1. TaPt2SSe5 (P3m1, No. 156): r2SCAN+rVV10 DOS within ~0.2 eV of EF 0.241 states/eV per atom, GH 26.48 GPa, VRH-averaged elastic modulus E 65.95 GPa, elastic stiffness coefficient c11 154.0 GPa, elastic stiffness coefficient c12 47.02 GPa, elastic stiffness coefficient c13 21.89 GPa
2. CO2 (Pbcn, No. 60), 3 GPa: DD-r2SCANH theoretical Eg 11.69 eV